Computed values

Task: estimate the B2GP-PLYP-D3(BJ)//ωB97X-D3(BJ) result for the gas-phase dissociative ionization e⁻ + SiH2(NEt2) → SiH(NEt2)⁺ + H + 2 e⁻ (remark: not checked against measurements).
Answer: 0 K thermochemical limit for the reaction 9.82 eV

Task: estimate the PBEsol on r2SCAN+rVV10 geometries result for a free-standing (100) slab of polar orthorhombic (Pca21) ZrO2 with 6 cation layers (polar axis c, with 1 HCl taken up on each face per 26 Å² cell) (remark: not checked against measurements; sensitive to the arrangement of H).
Answer: magnitude of the vacuum potential step across the slab 0.00 eV

Q: What does LAK ΔSCF on r2SCAN geometries give for the nearest metal to an H on metal at an O vacancy holding one H (charge -1; with two electrons trapped on metals) in amorphous oxide with a metal composition of In:Ga:Zn = 1:3:2 (remark: not checked against measurements; a learned potential made the glass; some sites may ionize in a larger cell; some sites include a lasting rearrangement of the glass; most sites are probably less stable than at charge +1)?
A: The 1σ spread of the Ga 2p core-level binding-energy shift over 10 sites where that atom is Ga is 0.22 eV.

Task: estimate the LDA result for wurtzite AlN with B on 4.17% of the cation sites and Gd on 4.17% of the cation sites (stress-free, one quasi-random Al44B2Gd2N48 cell).
Answer: longitudinal sound velocity v_33^D 10.22 km/s

Task: estimate the scalar-relativistic ωB97M-V result for an isolated pair of neutral V and Fe atoms (lowest electronic state found, head-on collision, by centre-of-mass energy) (remark: not checked against measurements).
Answer: minimum approach distance at an energy of 1000 eV 0.509 Å and minimum approach distance at an energy of 3000 eV 0.3453 Å

Q: What does PBEsol + Boltzmann transport give for CrB-type ScSi [Cmcm] (remark: the same calculation in r2SCAN missed its lab check)?
A: The a-axis electron mean free path at 295 K, ρλ/ρ_ph is 8.92 nm, the b-axis electron mean free path at 295 K, ρλ/ρ_ph is 10.1 nm, the phonon-limited electron mean free path at 295 K along the c axis, calculated as ρλ divided by the phonon-limited resistivity is 8.11 nm, the current-weighted electron MFP along a at 295 K is 9.22 nm, the current-weighted electron MFP along b at 295 K is 10.4 nm and the λ_e along c (current-weighted, T = 295 K) is 8.70 nm.

Task: estimate the PBE0-D3(BJ) on r2SCAN+rVV10 geometries result for the reaction Si-H + NH3 → Si-NH2 + H2 of one molecule with one Si-H bond in hydrogenated amorphous silicon carbon nitride (SiCN:H) with 21 at.% H (model composition Si46N32C26H28) (mean over 3 typical bonds) (remark: the same calculation in r2SCAN+rVV10 missed its lab check on reaction energies; the glass is a bond-switching model; this glass's gap and easiest reactions may be those of defects).
Answer: overall reaction energy from the separated molecule and glass to the reacted glass and gaseous by-product (negative if exothermic) 0.00 eV

Task: estimate the r2SCAN+rVV10 result for substitutional Cl at the Se site in a freestanding 2H-WSe2 monolayer under a tensile biaxial strain of 2%.
Answer: equilibrium charge state at midgap 1 e

Task: estimate the r2SCAN+rVV10 result for AlN(10-10), with one F on each top Al and one H on each top N, after replacing 1.1 N per nm² by 3 F each (0.93 nm² cell) (remark: a rebuilt layer, which a real surface needn't reach).
Answer: average Bader charge before modification on lifted surface Al bonded to 2 added F 2.53 e and mean Bader charge on the modified surface, lifted Al bonded to 2 added F 2.62 e

Task: estimate the PBEsol result for the band of the bend of OH bonded to Si (2 modes per cell) at the reacting site before the step O-H* + MoO2Cl2 → O-MoO2Cl* + HCl on Si(100)-2×1 saturated with one OH and one H per dimer (OH groups aligned on one side of the row) (1.2 nm² cell) (remark: not checked against measurements; rough, from few k-points).
Answer: IR intensity per cell summed over both in-plane directions 250 km/mol

Task: estimate the r2SCAN on HSE06 geometries result for a vacancy of Hf in HfSiO4 [I41/amd] (charge -1, spin 1/2, about C1 symmetry, nucleus: O with 1 Si at 1.69 Å and 1 Hf at 2.36 Å, with the most spin) (remark: this charge is never the stable one).
Answer: oxygen-17 quadrupole coupling constant (QCC) -13.0 MHz and net spin within the atom's Voronoi cell 0.788 electrons

Q: What does r2SCAN with semicore states give for an O atom (bonded to 2 In and 2 Zn at 2.04 to 2.17 Å) in amorphous oxide with a metal composition of In:Ga:Zn = 1:1:2 (defect-free, quenched sample 1) (remark: such values missed their lab check; a learned potential made the glass)?
A: The ¹⁷O quadrupole coupling C_Q (eQV_zz/h) is -4.00 MHz.

Task: estimate the ωB97M(2) with measured sublimation enthalpies result for Mo(s) formation from Mo(PF3)6(g) and 9 N2H4(g) with 9 N2(g), 6 PH3(g) and 18 HF(g) as by-products (remark: the same calculation in ωB97M-V missed its lab check).
Answer: ΔH_rxn(298 K) 3.06 eV

Task: estimate the HSE06 result for a vacancy on the Y sublattice (VY) in cubic Y2O3 (charge -2, spin 1/2, on the Y site with 6 O at a mean 2.28 Å, about C1 symmetry, nucleus: Y with 6 O at 2.11 to 2.41 Å, 2.41 Å from the atom with the most spin) (remark: this charge is never the stable one; the isotropic part lacks core polarization).
Answer: ⁸⁹Y principal hyperfine coupling constant (smallest in magnitude) 3.94 MHz, intermediate-magnitude principal component of A(⁸⁹Y) 5.79 MHz and largest-magnitude principal component of A(⁸⁹Y) 6.16 MHz

Task: estimate the PBEsol on HSE06 geometries result for the model's 4 Ge atoms bonded to three Si and one Ge in the Si0.5Ge0.5 in a stack of SiO2/relaxed Si0.5Ge0.5(001) (remark: atoms' shifts narrowly missed their lab check; one small model of the interface; the alloy is an ordered stand-in).
Answer: mean initial-state ΔBE(Ge 2p) relative to the Si0.5Ge0.5 interior average -0.13 eV, initial-state Ge 2p XPS shift (minimum, referenced to the average peak position inside the Si0.5Ge0.5) -0.27 eV and maximum initial-state Ge 2p binding energy with the mean line inside the Si0.5Ge0.5 taken as zero -0.01 eV

Task: estimate the transition-state theory with Eckart tunneling on CCSD(T)//ωB97X-D3(BJ) result for the gas-phase ligand exchange GeCl4 + BH3 → GeHCl3 + BH2Cl (remark: not checked against measurements; its basis overbinds saddles with such heavy atoms, so the barrier is probably too low).
Answer: log10 k at 100 °C (high-pressure limit, k in cm³ molecule⁻¹ s⁻¹) -20.7, log10 k at 200 °C (high-pressure limit, k in cm³ molecule⁻¹ s⁻¹) -19.0, log10 k at 300 °C (high-pressure limit, k in cm³ molecule⁻¹ s⁻¹) -17.9 and log10 k at 400 °C (high-pressure limit, k in cm³ molecule⁻¹ s⁻¹) -17.1